With HSE, we obtain for lithium niobate-type magnesium metatitanate a median of the optical transition energies of 8.865 eV. Calculations on vanadium replacing chromium (4-fold site) in Cr$_5$MgSe$_8$ [I$\bar{4}$m2] (on 1 of 10 sublattice sites) with GGA-PBEsol yield an energy of substitution of -0.3 eV. With GGA-PBEsol, we obtain for a (010) slab of Cd$_2$HgTe$_3$ [Cc] (t$_{film}$ = 6.9 Å) an electron affinity χ of 3.9 eV. With r²SCAN, we obtain for Hf$_2$NbS$_{10}$Zr$_2$ [P$\bar{3}$m1] an average DOS within approximately ±0.4 eV of the Fermi level of 0.188 states/eV per atom. With r2SCAN+rVV10, we obtain for a neutral missing molybdenum atom (site 2 of 3) in Mo$_3$Rh$_5$ [Amm2] (simulation box of 32 atoms) an average DOS within approximately ±0.4 eV of the Fermi level of 0.752 states/eV per atom. Calculations on the (101) surface of NbIr [P4/mmm] (6.9 Å film) with r²SCAN yield a mean NN distance of 2.707 Å. Calculations on HfFeB4 [Cmmm] with r2SCAN+rVV10 yield an average DOS within approximately ±0.4 eV of the Fermi level of 0.307 states/eV per atom. Calculations on the (110) surface of Mg8Pt2Ni [C2/m] (4.3 Å film) with MACE-MPA-0 (machine-learned potential) yield a surface energy σ of 0.9 J/m^2. With GGA-PBEsol, we obtain for a (110) slab of Ru$_3$Ti$_5$ [P4/mmm] (t$_{film}$ = 4.3 Å) an average DOS within approximately ±0.2 eV of the Fermi level of 1.305 states/eV per atom. With PET-OMat-S (machine-learned potential), we obtain for Fe$_8$Mn [I4/mmm] a G$_{Hill}$ of 81.77 GPa, a VRH-averaged elastic modulus E of 207.0 GPa, a c$_{11}$ of 224.8 GPa, a c$_{12}$ of 110.5 GPa, a c$_{13}$ of 109.0 GPa and a c$_{33}$ of 220.8 GPa. Calculations on iron replacing indium in indium(III) sulfide [R$\bar{3}$c] (on 1 of 16 sublattice sites) with r²SCAN (remark: doubtful: two programs disagree under PBEsol) yield a net spin magnetisation per cell of 5 μB and a maximum spin magnetic moment on a single atom of 3.865 μB. Calculations on a (110) slab of CSiV$_3$ [Cmcm] (t$_{film}$ = 11.5 Å) with GGA-PBEsol yield a surface energy σ of 3.3 J/m^2.